Computed values

We ran PET-OMAD-S (machine-learned potential) on a Si dopant on a Ga site (Si_{Ga}) (site 1 of 3) in Ga8CuMg2 (Cmmm) (substituted fraction x = 1/24) and found that its substitution energy is 0.46 eV.
When Mg6SeS5 (Pm) is calculated with GGA-PBEsol, the hole mass (harmonic mean over directions) is 0.800 m_e and the energy of mixing from MgSe and MgS in the R3m structure is 4.329 meV/atom.